First-principles data

Formula	Space group	Method	Average interband ε_2 from 800 to 2500 nm	Mean absorption cross section per unit volume of a small sphere in water at wavelengths from 700 to 1350 nm [μm² per μm³]	Mean absorption cross section per unit volume of a small sphere in water at wavelengths from 400 to 700 nm [μm² per μm³]
Sc3IrZn2	Cmmm	DFT-r2SCAN	26.9	6.7	17.8
Y4TeS2	R-3m	r²SCAN+rVV10	26.9	7.1	28.6
SnAlPd4Mn2	R-3m	DFT-r2SCAN	26.0	5.5	27.9
Ga3Pd32Te9	R3	DFT-r2SCAN	52.3	5.3	20.4